Simulation summary

TaMoN in Cm by HSE -> D(E) averaged from about 0.2 eV below to about 0.2 eV above E$_{F}$ 0.497 states/eV per atom, mean Fermi speed 4.133 10⁵ m/s
YZn2Ga2 in P4/nmm, (100) surface, 6.1 Å film by r2SCAN+SOC (remark: doubtful: the cells may differ in a second way, such as a distortion that only some of them made, so their differences needn't come from the stated change) -> D(E) averaged from about 0.2 eV below to about 0.2 eV above E$_{F}$ 0.302 states/eV per atom
Sc$_{2}$HfRu$_{3}$(101) slab in P4/mmm, 12.1 Å film by HSE12 -> D(E) averaged from about 0.2 eV below to about 0.2 eV above E$_{F}$ 0.330 states/eV per atom
V$_{4}$AlC$_{2}$P(11$\bar{2}$0) slab in P$\bar{6}$m2, 5.9 Å film by GGA-PBEsol -> D(E) averaged from about 0.2 eV below to about 0.2 eV above E$_{F}$ 0.913 states/eV per atom
Ca2AlF8 in C2/m, (100) surface, 4.4 Å film by GGA-PBEsol (remark: doubtful: the average over energy may be far from the value at the Fermi level itself, and can even change the other way) -> D(E) averaged from about 0.2 eV below to about 0.2 eV above E$_{F}$ 0.623 states/eV per atom
Au12Ge in Im-3, (001) surface, 7.7 Å film by r²SCAN -> D(E) averaged from about 0.2 eV below to about 0.2 eV above E$_{F}$ 0.374 states/eV per atom
ordered Ga$_{0.5}$Al$_{0.5}$As(100) slab in Imm2, 3.7 Å film by r²SCAN (remark: doubtful) -> D(E) averaged from about 0.2 eV below to about 0.2 eV above E$_{F}$ 0.347 states/eV per atom
LaAu$_{4}$(001) slab in I4/mmm, 9.7 Å film by r²SCAN -> D(E) averaged from about 0.2 eV below to about 0.2 eV above E$_{F}$ 0.344 states/eV per atom
CeFe2P2 in I4/mmm, (100) surface, 7.6 Å film by HSE -> D(E) averaged from about 0.2 eV below to about 0.2 eV above E$_{F}$ 0.570 states/eV per atom
YCuBi2 in P4/nmm by GGA-PBEsol (remark: doubtful) -> D(E) averaged from about 0.2 eV below to about 0.2 eV above E$_{F}$ 0.330 states/eV per atom
Pd$_{4}$Au$_{5}$ in I4/mmm by GGA-PBEsol -> D(E) averaged from about 0.2 eV below to about 0.2 eV above E$_{F}$ 0.549 states/eV per atom
Au4Ag5In, (100) film, about 7 Å thick (on the ordered crystal's own axes) by LDA (remark: doubtful) -> D(E) averaged from about 0.2 eV below to about 0.2 eV above E$_{F}$ 0.232 states/eV per atom
YOs2Si2 in I4/mmm, (100) surface, 4.1 Å film by HSE -> D(E) averaged from about 0.2 eV below to about 0.2 eV above E$_{F}$ 0.723 states/eV per atom
Ag4Cu in P4/nmm, (100) surface, 4.3 Å film by HSE -> D(E) averaged from about 0.2 eV below to about 0.2 eV above E$_{F}$ 0.257 states/eV per atom
Ti$_{4}$GeC$_{2}$Bi(11$\bar{2}$0) slab in P$\bar{6}$m2, 7.9 Å film by r2SCAN+SOC (remark: doubtful) -> D(E) averaged from about 0.2 eV below to about 0.2 eV above E$_{F}$ 0.559 states/eV per atom
CoNi$_{5}$Cu$_{4}$(110) slab in P4/mmm, 7.0 Å film by WC -> D(E) averaged from about 0.2 eV below to about 0.2 eV above E$_{F}$ 1.306 states/eV per atom, spin polarization near the Fermi level -67.16 %, largest atomic spin magnetic moment 1.914 μ_B